Simulation summary

Pca2₁ Hf0.5Zr0.5O2 with Mg on 6.25% and Ta on 12.5% of the cation sites (no applied stress, one SQS realization with cell contents Hf13Zr13Ta4Mg2O64) was studied in DFT-PBEsol, where its ε_r^S (static, mean) equals 25.0, its static dielectric constant for E ∥ a (long axis), clamped cell equals 22.0, its κ along b (static, fixed strain) equals 27.5 and its static relative permittivity ε_r along the polar c-axis at constant strain equals 25.5.

Within DFT-r2SCAN, the P21/c monoclinic phase of HfO2 with Ga dopants on 9.38% of cation sites and V co-dopants on 9.38% (no applied stress, one SQS realization with cell contents Hf26Ga3V3O64) is found to have an ε_r^S (static, mean) of 20.9, a lowest eigenvalue of the clamped static dielectric tensor of 16.2, an intermediate principal static dielectric constant (strain-clamped) of 22.0 and a largest principal static dielectric constant at fixed strain of 24.6.

Within r²SCAN+rVV10, yttrium and hydrogen co-doped monoclinic ZrO2 (P21/c) with cation-site and anion-site dopant fractions of 6.25% and 3.12% respectively (no applied stress, one SQS realization with cell contents Zr30Y2O62H2) is found to have an ε_r^S (static, mean) of 19.1, a lowest eigenvalue of the clamped static dielectric tensor of 15.9, an intermediate principal static dielectric constant (strain-clamped) of 20.1 and a largest principal static dielectric constant at fixed strain of 21.4.

Pca2₁ HfO2 with Al on 6.25% and W on 3.12% of the cation sites (no applied stress, one SQS realization with cell contents Hf29Al2WO64) was studied in DFT-PBEsol, where its ε_r^S (static, mean) equals 23.6, its static dielectric constant for E ∥ a (long axis), clamped cell equals 19.8, its κ along b (static, fixed strain) equals 26.2 and its static relative permittivity ε_r along the polar c-axis at constant strain equals 24.9.

Within DFT-PBEsol, perovskite SrZrO3 with 1 Sc for Zr and 1 F for O in 8 formula units (lowest arrangement found, stress-free, space group P1, pseudocubic axes a ≤ b ≤ c, single domain at 0 K and fixed strain) (remark: the same calculation in r2SCAN+rVV10 missed its lab check; the cell is polar, so this may be a frozen ferroelectric's response) is found to have an orientationally averaged static dielectric constant of 32.9, a static dielectric constant ε_0 in the a direction of 31.7, a static κ along the b axis of 35.5 and a static permittivity ε_c of 31.6.

Within DFT-HSE06, polar orthorhombic (Pca21) HfO2 with Ca on 6.25% of the cation sites and Nb on 12.5% of the cation sites (stress-free, one quasi-random Hf26Nb4Ca2O64 cell) (remark: linear only in small fields) is found to have an ε_r^S (static, mean) of 24.7, a static dielectric constant for E ∥ a (long axis), clamped cell of 20.6, a κ along b (static, fixed strain) of 28.6 and a static relative permittivity ε_r along the polar c-axis at constant strain of 25.0.